Formula; Symmetry; Method; Computed band-gap energy [eV]
TiTaN; Cmmm, No. 65; LAK; 0.0